At the GGA-PBEsol level, Na6Mn2C2AsPO14 (Pm) shows a largest spin moment on one atom of 4.365 μB and an energy of mixing from Na3MnCPO7 and Na3MnCAsO7 in the P21/m structure of 1.780 meV/atom.
At the DFT-LDA level, Li4BrCl3 (Pm-3m) shows a volume of 16.3 Å³ per atom.
At the GGA-PBEsol level, the (112̄0) rhombohedral LaAlO₃ surface (R3̄c) (t_film = 5.4 Å) shows an ionization energy of 5.87 eV.
At the GGA-PBEsol level, the (001) surface of PtNi2 (Immm) (11.6 Å film) shows a surface energy of 2.36 J/m².
At the GGA-PBE level, Pt₃NiS₄ (Pmmm) shows a bulk modulus of 121 GPa.
At the PBE+D3(BJ) level, a sheet of Hf2ZrS4Te2 (C2/m) (1 layer) shows a calculated band gap of 0.42 eV.
At the GGA-PBEsol level, the (110) ordered Zr₀.₅Ti₀.₅Si₂ surface (F222) (t_film = 8.5 Å) shows a density of states within about 0.2 eV of the Fermi level of 0.613 states/eV per atom.
According to GGA-PBEsol, ScInSiGeO₇ (P1) has a volume of 12.2 Å³ per atom.
According to PBE+D4, AuCu₂AsSe₄ (P4̄2m) has a volume of 22.9 Å³ per atom.
At the PBE+D3(BJ) level, In5GaSe6 (Cm) shows a hole mass (harmonic mean over directions) of 0.114 m_e.
According to HSE06@PBE, the (010) surface of MgCd2Te3 (Imm2) (13.7 Å film) has a calculated smallest direct gap of 2.349 eV.
According to MACE-MPA-0 (machine-learned potential), In3Ga5P6AsSb (Cm) has a shear modulus (Hill average) of 33.29 GPa, a Young's modulus (Hill average) of 85.69 GPa, a highest zone-centre vibration of the computed cell of 343.4 cm⁻¹ and an energy of mixing from In8P6AsSb and Ga8P6AsSb in the Cm structure of 19.01 meV/atom.